Calculated properties

hybrid DFT (HSE06) predicts that C12H14ClN3 [P-1] has a computed band gap of 2.5 eV.
DFT (r2SCAN) predicts that Pt6Co7 [R-3m, No. 166] has a plasma frequency of 4.55 eV, a rms Fermi velocity of 3.76 ×10⁵ m/s, a resistivity times mean free path of 12.1 ×10⁻¹⁶ Ω m², a lowest plasma frequency of 3.87 eV, a highest plasma frequency of 4.85 eV and a resistivity times mean free path along best axis of 10.9 ×10⁻¹⁶ Ω m².
r²SCAN+U predicts that Cr3B7O13I [F-43c, No. 219] has an electrons per atom (filled shells, I 5p) of 5.5 and a band centre from the valence band top (filled shells, I 5p) of -3.04 eV.
DFT (r2SCAN) predicts that ZnFeLa4 [C2/c, No. 15] has a log moment slope with log volume of 1.54 and a hydrostatic bulk modulus of 29.5 GPa.
r²SCAN shifted to the HSE06 gap gives PuSc2K3S6 [C2/m, No. 12] a refractive index at 589 nm (nearly perpendicular to the ab plane) of 2.13, a refractive index at 589 nm (at 3° from a) of 2.37 and a refractive index at 589 nm (along b) of 2.38.
r²SCAN shifted to the HSE06 gap predicts that monoclinic tungstia [P21/c, No. 14] has a refractive index at 589 nm (perpendicular to the ab plane) of 2.31, a refractive index at 589 nm (along b) of 2.37 and a refractive index at 589 nm (along a) of 2.48. Measurements on it find a refractive index of 2.3.
r²SCAN+U gives CaTiTa(PO4)3 [R3c] an electrons per atom (filled shells, Ti 3d) of 2.1, a band centre from the valence band top (filled shells, Ti 3d) of -4.47 eV, an electrons per atom (filled shells, Ta 5d) of 2.6, a band centre from the valence band top (filled shells, Ta 5d) of -5.63 eV, an electrons per atom (filled shells, P 3p) of 1.0 and a band centre from the valence band top (filled shells, P 3p) of -8.81 eV.
DFT (r2SCAN) predicts that LiTaO3 [Pnma] has a quadrupole coupling size (Ta) of 3006 MHz and a highest NQR line (Ta) of 592 MHz.
DFT (r2SCAN) gives Pt2PdFe [P4/mmm, No. 123] a permittivity at 633 nm (ε1) of -16 and a permittivity at 633 nm (ε2) of 26.
DFT (r2SCAN) predicts that Zn6TiZr2 [P6/mmm, No. 191] has an energy of formation of -0.3 eV per atom.
DFT (r2SCAN) gives Cs3SrAg2S7C7N7 [I-42m, No. 121] a density of 2.96 g/cm³.
DFT (r2SCAN) gives SnGeSiO6 [P312, No. 149] a mean electron mass of 0.29 electron masses.